Within ωB97X-D3(BJ), the product complex of the gas-phase ligand exchange Ir(Me-amd)(CO)2 + SiH2Cl2 → IrCl(CO)2 + SiH2ClN(C(CH3)(NCH3))(CH3) (singlet; Me-amd: N,N'-dimethylacetamidinate) is found to have a distance between the Ir and N atoms whose bond is broken in the reaction of 2.10 Å, a Mayer bond order of the Ir–N bond broken in the reaction of 0.45, a distance between the Si and Cl atoms whose bond is broken in the reaction of 3.86 Å, a Mayer bond order of the Si–Cl bond broken in the reaction of 0.02, an iridium–chlorine distance for the bond that the reaction forms of 2.35 Å and an Ir-Cl MBO (bond formed on reaction) of 0.72.
Within HISS, near-interface N vacancy in Al$_{2}$O$_{3}$/GaN(0001) (d = 4.1 Å into GaN, interface 1: Ga-polar GaN(0001)/Al$_{2}$O$_{3}$) (remark: one site in one model; a metastable level in HSE06; the same calculation in HSE06 missed its lab check) is found to have a Fermi level position above the GaN VBM where the stable charge state changes between +3 and +2 of 0.92 eV and a Fermi level position above the GaN VBM where the stable charge state changes between +2 and +1 of 0.87 eV.
A complex of a lithium interstitial defect and a silicon substitutional on hafnium (Li$_{\mathrm{i}}$–Si$_{\mathrm{Hf}}$) in monoclinic HfO$_{2}$ (charge 0, spin 1/2, about C1 symmetry, nucleus: O with 1 Si at 1.64 Å and 2 Hf at 2.10 to 2.19 Å, 1.64 Å from the atom with the most spin) was studied in DD-PBE0 on HSE06 geometries (remark: this charge is never the stable one), where its ¹⁷O isotropic hyperfine coupling constant equals -55.6 MHz, its ¹⁷O anisotropic hfi parameter (A∥ − a)/2 equals -9.15 MHz, its C$_{Q}$(¹⁷O) equals -3.06 MHz and its site spin magnetisation (Voronoi-cell integration) equals 0.054 electrons.
Rh (space group #225) (under (110)[1-10] shear, all other stress components relaxed) was studied in DFT-r2SCAN (remark: run without spin, though a magnetic state lies lower at the highest stress), where its strain perpendicular to the slip plane at a shear strain of 1.4% equals 0.0 %, its strain perpendicular to the slip plane at a shear strain of 3.5% equals 0.0 %, its strain perpendicular to the slip plane at a shear strain of 7% equals 0.0 %, its strain perpendicular to the slip plane at a shear strain of 10.5% equals 0.0 % and its strain perpendicular to the slip plane at a shear strain of 14% equals -0.1 %.
Within optB86b-vdW on r²SCAN geometries, potassium diffusion by exchange with a vacancy in Ti$_{2}$CN (space group #141) (ordered-alloy cell, substitutional defect at Ti as a complex with a Ti monovacancy) (remark: not checked against measurements; activation energies built on it missed their lab check) is found to have a migration barrier in all three dimensions of 4.81 eV and a highest saddle-point energy for solute jumps, relative to the most stable solute–vacancy pair of 3.03 eV.
Within rev-vdW-DF2, SiH3SiHSiH3 adsorbed on Si-terminated C54-TiSi2(111) precovered with 4.4 CH3CH(CH3)O per nm² (1.36 nm² cell) (remark: the surface itself rearranges; an adsorbed state may be short-lived; the layer has a lower arrangement that the search missed; the search may have missed a lower arrangement of the layer) is found to have a sum of net atomic Bader charges over the adsorbate of -0.87 e, a change in work function due to adsorption of 0.12 eV and a wavenumber of the stiffest harmonic adsorbate mode of 2167 1/cm.
dissociation of adsorbed SiH$_{3}$Cl into adsorbed SiH$_{3}$ and adsorbed Cl on Si-terminated MnP-type RhSi(011) (axes b < a < c) precovered with 12.6 Si atoms/nm² (1.58 nm² of surface per periodic cell) was studied in optB88-vdW//rev-vdW-DF2 (remark: the same calculation in rev-vdW-DF2 missed its lab check on clean surfaces' barriers; the search may have missed a lower arrangement of the layer; it binds differently on the clean surface; the clean surface's value is doubtful), where its change in transition-state energy from the clean surface, with both energies relative to the gas equals 0.65 eV.
Within HSE06 on r²SCAN+rVV10 geometries, orthorhombic antipolar Hf$_{0.5}$Zr$_{0.5}$O$_{2}$ (space group No. 61, Pbca) containing zinc on 3.12% of its cation sites and charge-balancing oxygen vacancies on 1.56% of its O sites (in-plane cell vectors of the polar phase's (001) plane scaled by -2% biaxial strain, own orientation of lowest energy, one special quasi-random Zr$_{16}$Hf$_{15}$ZnO$_{63}$ cell) (remark: not checked against measurements) is found to have a calculated band gap (counting any defect levels) of 5.3 eV.
Within DFT-r2SCAN, an In atom (bonded to 5 O; 3.30 Å from the defect) at an O vacancy (charge +2; the missing O was bonded to 3 In; nearest metals In at 1.8 Å, In at 2.4 Å, In at 2.5 Å, In at 3.2 Å and In at 3.3 Å) in a-InGaZnO (In:Ga:Zn = 10:1:1) (remark: such values missed their lab check, which had only other elements; a learned potential made the glass) is found to have a ¹¹⁵In quadrupolar coupling constant C_Q of -235 MHz and an asymmetry η$_{Q}$ of the quadrupole coupling tensor of 0.74.
Within rev-vdW-DF2, the reaction RhH(PF3)4(g) + Al(N(CH3)2)3(g) → RhAl(s) + HN(CH3)2(g) + 4 PF3(g) + 2 CH3NCH2(g) + H2(g) (remark: this method missed its lab check, putting depositions too far uphill) is found to have an electronic energy change of the reaction, ΔE of 2.88 eV, a Gibbs free energy change at 200 °C for gaseous reactants and products each at 1 bar of -2.06 eV, a Gibbs free energy change at 300 °C for gaseous reactants and products each at 1 bar of -2.97 eV and a Gibbs free energy change at 400 °C for gaseous reactants and products each at 1 bar of -3.87 eV.
the silyl-transfer reaction IrCl3 + SiH2Cl2 → Ir(SiHCl2)Cl2 + HCl in the gas phase was studied in transition-state theory with Eckart tunneling on PW6B95-D3(BJ)//ωB97X-D3(BJ) (remark: not checked against measurements; overstated, as the saddle lies below the reactants; strong spin-orbit coupling is left out), where its log10 k at 100 °C (high-pressure limit, k in cm³ molecule⁻¹ s⁻¹) equals -9.6, its log10 k at 200 °C (high-pressure limit, k in cm³ molecule⁻¹ s⁻¹) equals -9.7, its log10 k at 300 °C (high-pressure limit, k in cm³ molecule⁻¹ s⁻¹) equals -10.3 and its log10 k at 400 °C (high-pressure limit, k in cm³ molecule⁻¹ s⁻¹) equals -10.8.
An O atom (bonded to 1 In, 1 Ga and 2 Zn; 2.62 Å from the defect) at interstitial H (charge -1; as H on metal; nearest metals Zn at 1.6 Å, Zn at 1.7 Å, Zn at 2.8 Å, Zn at 2.8 Å and Ga at 3.0 Å) in a-InGaZnO (In:Ga:Zn = 2:1:3) was studied in LAK on r²SCAN geometries (remark: such values missed their lab check; a learned potential made the glass; usually not the lowest form at this charge), where its NQCC C_Q for ¹⁷O equals 1.94 MHz.
Within r²SCAN+rVV10, monoclinic (P21/c) ZrO2 with Sc on 3.12% of the cation sites and H on 1.56% of the anion sites (stress-free, one quasi-random Zr31ScO63H cell) (remark: not checked against measurements) is found to have a Hill bulk modulus, B$_{H}$ of 177 GPa and a Hill-averaged shear modulus of 92 GPa.
A Cl atom (bonded to Zr; accepting an H bond from N; one of 2 alike) of intact adsorbed ZrCl4 on β-Si$_{3}$N$_{4}$(10-10) slab terminated by 4.5 NH$_{2}$ and 4.5 NH per square nanometer of surface (surface coverage 0.76 nm⁻²) was studied in PBEsol ΔSCF on r²SCAN+rVV10 geometries (remark: its lab check passed, but had no case like this), where its Cl 2p3/2 core ionization energy (relative to the vacuum level of the surface with no adsorbate, calibrated using one experimental peak) equals 202.75 eV.
SiO2 (space group P42/mnm) (rutile-type structure, in tension along [100], other stresses relaxed) was studied in DFT-r2SCAN (remark: past the first instability in r2SCAN), where its minimum Si–O distance at maximum stress among atoms that are neighbors in the unstrained crystal equals 1.73 Å and its longest Si-O distance at maximum stress among pairs that are neighbours in the undeformed lattice equals 2.11 Å.
Within PBE0-D3(BJ)/SMD//B3LYP-D4, the aqueous cleavage of the Si-O bond of Si(CH3)(OH)2-OSiH3 (a cluster model of a low-k organosilicate) by water (6 further explicit waters, in pure water, an alternative to the lowest path found, direct path with no adduct) (remark: this method missed its lab check) is found to have an overall free-energy barrier ΔG‡ (25 °C, largest climb from the reactants or any earlier minimum) of 98.5 kJ/mol.